Simulation summary

Compound	Space group	System	Theory	Remark	Result	lab value
Hg<sub>4</sub>SrBi<sub>2</sub>	#166	-	PET-OMAD-S (machine-learned potential)	-	shear modulus (VRH average) 4.94 GPa; Young's modulus (Voigt–Reuss–Hill average) 14.20 GPa; C11 52.14 GPa; C12 43.57 GPa; C13 24.04 GPa; C33 57.89 GPa	-
LaYZn2As2O2	P21/m	2 + 2 superlattice	SevenNet-l3i5 (machine-learned potential)	-	shear modulus (VRH average) 18.97 GPa; Young's modulus (Voigt–Reuss–Hill average) 51.20 GPa; Poisson's ratio (Voigt–Reuss–Hill average) 0.349; polycrystalline longitudinal sound velocity 3.686 km s⁻¹; polycrystalline shear wave velocity 1.774 km s⁻¹; Debye temperature Θ<sub>D</sub> from the average sound velocity 224.1 K	-
BaPt<sub>2</sub>Ag<sub>2</sub>Au	#66	-	PET-OMAD-S (machine-learned potential)	-	shear modulus (VRH average) 40.97 GPa; Young's modulus (Voigt–Reuss–Hill average) 108.6 GPa; Γ-point frequency of the computational cell's topmost phonon branch 213.3 cm^-1; Poisson's ratio (Voigt–Reuss–Hill average) 0.325; polycrystalline longitudinal sound velocity 3.515 km s⁻¹; polycrystalline shear wave velocity 1.789 km s⁻¹	-
NbCrB<sub>3</sub>	#12	superlattice period 2 + 2	SevenNet-l3i5 (machine-learned potential)	-	shear modulus (VRH average) 126.4 GPa; Young's modulus (Voigt–Reuss–Hill average) 330.3 GPa; Poisson's ratio (Voigt–Reuss–Hill average) 0.307; polycrystalline longitudinal sound velocity 8.391 km s⁻¹; polycrystalline shear wave velocity 4.431 km s⁻¹; Debye temperature Θ<sub>D</sub> from the average sound velocity 705.1 K	-
beta-mercury sulfide	-	-	r²SCAN	-	shear modulus (VRH average) 14.66 GPa; Young's modulus (Voigt–Reuss–Hill average) 40.57 GPa; C11 68.36 GPa; C12 53.19 GPa; C44 22.74 GPa; Poisson's ratio (Voigt–Reuss–Hill average) 0.384	C11 81.3 GPa (β, 300 K), C12 62.2 GPa (cubic), C44 26.4 GPa (β, 300 K)
Cu<sub>3</sub>Ni<sub>3</sub>C<sub>2</sub>	#148	superlattice period 2 + 2	PET-OMat-S (machine-learned potential)	-	shear modulus (VRH average) 49.46 GPa; Young's modulus (Voigt–Reuss–Hill average) 133.3 GPa; Poisson's ratio (Voigt–Reuss–Hill average) 0.348; polycrystalline longitudinal sound velocity 5.223 km s⁻¹; polycrystalline shear wave velocity 2.523 km s⁻¹; Debye temperature Θ<sub>D</sub> from the average sound velocity 386.3 K	-
HfTiO	#13	superlattice period 2 + 2	SevenNet-0 (machine-learned potential)	-	shear modulus (VRH average) 77.66 GPa; Young's modulus (Voigt–Reuss–Hill average) 209.5 GPa; Poisson's ratio (Voigt–Reuss–Hill average) 0.349; polycrystalline longitudinal sound velocity 5.814 km s⁻¹; polycrystalline shear wave velocity 2.803 km s⁻¹; Debye temperature Θ<sub>D</sub> from the average sound velocity 393.3 K	-
Nb<sub>6</sub>TlIn	#200	superlattice period 1 + 1	SevenNet-0 (machine-learned potential)	-	shear modulus (VRH average) 36.61 GPa; Young's modulus (Voigt–Reuss–Hill average) 101.8 GPa; Γ-point frequency of the computational cell's topmost phonon branch 173.1 cm^-1; Poisson's ratio (Voigt–Reuss–Hill average) 0.391; polycrystalline longitudinal sound velocity 4.635 km s⁻¹; polycrystalline shear wave velocity 1.962 km s⁻¹	-
MnCdSe2	P-6m2	2 + 2 superlattice	MACE-MPA-0 (machine-learned potential)	not the ground state	shear modulus (VRH average) 15.13 GPa; Young's modulus (Voigt–Reuss–Hill average) 41.92 GPa; Poisson's ratio (Voigt–Reuss–Hill average) 0.386; polycrystalline longitudinal sound velocity 3.657 km s⁻¹; polycrystalline shear wave velocity 1.577 km s⁻¹; Debye temperature Θ<sub>D</sub> from the average sound velocity 188.7 K	-
ScTiCuAl<sub>3</sub>	#156	superlattice period 1 + 1	MACE-MPA-0 (machine-learned potential)	-	shear modulus (VRH average) 64.86 GPa; Young's modulus (Voigt–Reuss–Hill average) 156.0 GPa; C11 200.9 GPa; C12 53.52 GPa; C13 46.53 GPa; C33 118.8 GPa	-
BeCu<sub>2</sub>SiSe<sub>2</sub>S<sub>2</sub>	#38	superlattice period 1 + 1	PET-MAD-S 1.6 (machine-learned potential)	-	shear modulus (VRH average) 34.84 GPa; Young's modulus (Voigt–Reuss–Hill average) 90.31 GPa; Γ-point frequency of the computational cell's topmost phonon branch 556.8 cm^-1; Poisson's ratio (Voigt–Reuss–Hill average) 0.296; polycrystalline longitudinal sound velocity 5.216 km s⁻¹; polycrystalline shear wave velocity 2.808 km s⁻¹	-
La<sub>2</sub>Ni<sub>2</sub>Au	#65	-	PET-OMat-S (machine-learned potential)	-	shear modulus (VRH average) 21.27 GPa; Young's modulus (Voigt–Reuss–Hill average) 58.04 GPa; Poisson's ratio (Voigt–Reuss–Hill average) 0.364; polycrystalline longitudinal sound velocity 3.318 km s⁻¹; polycrystalline shear wave velocity 1.532 km s⁻¹; Debye temperature Θ<sub>D</sub> from the average sound velocity 184.2 K	-
AlGaN2	R3m	2 + 2 superlattice	r²SCAN	-	shear modulus (VRH average) 122.4 GPa; Young's modulus (Voigt–Reuss–Hill average) 306.2 GPa; Poisson's ratio (Voigt–Reuss–Hill average) 0.251; empirical Vickers hardness estimate 18.48 GPa; polycrystalline longitudinal sound velocity 8.810 km s⁻¹; polycrystalline shear wave velocity 5.082 km s⁻¹	-
Sr<sub>3</sub>Pb<sub>3</sub>Sn<sub>2</sub>O<sub>2</sub>	#166	superlattice period 1 + 1	SevenNet-0 (machine-learned potential)	-	shear modulus (VRH average) 17.19 GPa; Young's modulus (Voigt–Reuss–Hill average) 46.81 GPa; Poisson's ratio (Voigt–Reuss–Hill average) 0.361; polycrystalline longitudinal sound velocity 3.345 km s⁻¹; polycrystalline shear wave velocity 1.558 km s⁻¹; Debye temperature Θ<sub>D</sub> from the average sound velocity 174.0 K	-
W4Cr	R-3m	-	MACE-MPA-0 (machine-learned potential)	-	shear modulus (VRH average) 138.8 GPa; Young's modulus (Voigt–Reuss–Hill average) 366.1 GPa; C11 514.7 GPa; C12 240.7 GPa; C13 249.5 GPa; C33 523.7 GPa	-
IrSnPb	P4/nmm	1 + 1 superlattice	PET-OMAD-S (machine-learned potential)	-	shear modulus (VRH average) 24.77 GPa; Young's modulus (Voigt–Reuss–Hill average) 68.66 GPa; Poisson's ratio (Voigt–Reuss–Hill average) 0.386; polycrystalline longitudinal sound velocity 3.244 km s⁻¹; polycrystalline shear wave velocity 1.398 km s⁻¹; Debye temperature Θ<sub>D</sub> from the average sound velocity 166.2 K	-
CoPt<sub>3</sub>Al<sub>2</sub>	#8	-	EAM (force field)	doubtful: it relaxed to a cell whose proportions differ from the given one's by over 8%	shear modulus (VRH average) 62.19 GPa; Young's modulus (Voigt–Reuss–Hill average) 169.6 GPa; Γ-point frequency of the computational cell's topmost phonon branch 329.1 cm^-1; Poisson's ratio (Voigt–Reuss–Hill average) 0.364; polycrystalline longitudinal sound velocity 4.652 km s⁻¹; polycrystalline shear wave velocity 2.154 km s⁻¹	-
Pt<sub>2</sub>Al	#139	-	PET-OMat-S (machine-learned potential)	-	shear modulus (VRH average) 65.55 GPa; Young's modulus (Voigt–Reuss–Hill average) 177.2 GPa; C11 332.7 GPa; C12 100.8 GPa; C13 168.0 GPa; C33 251.7 GPa	-
BaNiSn	#12	-	SevenNet-0 (machine-learned potential)	-	shear modulus (VRH average) 15.16 GPa; Young's modulus (Voigt–Reuss–Hill average) 39.62 GPa; Poisson's ratio (Voigt–Reuss–Hill average) 0.306; polycrystalline longitudinal sound velocity 2.971 km s⁻¹; polycrystalline shear wave velocity 1.569 km s⁻¹; Debye temperature Θ<sub>D</sub> from the average sound velocity 171.4 K	-
ZrGeO<sub>4</sub> (zirconium germanate)	#141	-	rigid-ion Morse (force field)	-	shear modulus (VRH average) 73.32 GPa; Young's modulus (Voigt–Reuss–Hill average) 199.1 GPa; C11 426.8 GPa; C12 164.9 GPa; C13 132.4 GPa; C33 394.0 GPa	-
MoWCoNi	#123	superlattice period 2 + 2	SevenNet-l3i5 (machine-learned potential)	-	shear modulus (VRH average) 60.91 GPa; Young's modulus (Voigt–Reuss–Hill average) 169.7 GPa; Poisson's ratio (Voigt–Reuss–Hill average) 0.393	-
Y<sub>4</sub>C<sub>2</sub>SeS	#160	superlattice period 1 + 1	PET-OMat-S+D3(BJ) (machine-learned potential)	-	shear modulus (VRH average) 63.75 GPa; Young's modulus (Voigt–Reuss–Hill average) 158.5 GPa; C11 189.8 GPa; C12 57.99 GPa; C13 49.70 GPa; C33 234.9 GPa	-
Sc<sub>2</sub>InAlN<sub>4</sub>	#6	-	GAM	-	shear modulus (VRH average) 62.08 GPa; Young's modulus (Voigt–Reuss–Hill average) 161.3 GPa; median optical transition energy 5.656 eV; Poisson's ratio (Voigt–Reuss–Hill average) 0.299; polycrystalline longitudinal sound velocity 7.119 km s⁻¹; polycrystalline shear wave velocity 3.813 km s⁻¹	-
Cu<sub>3</sub>AsSe<sub>4</sub>	#215	-	MACE-MPA-0 (machine-learned potential)	-	shear modulus (VRH average) 12.59 GPa; Young's modulus (Voigt–Reuss–Hill average) 34.99 GPa; C11 65.98 GPa; C12 46.24 GPa; C44 14.82 GPa; Γ-point frequency of the computational cell's topmost phonon branch 191.9 cm^-1	Cu3AsSe4 (I-42m): shear modulus 25.2 GPa (298 K, ultrasound), Young's modulus 70 GPa (298 K)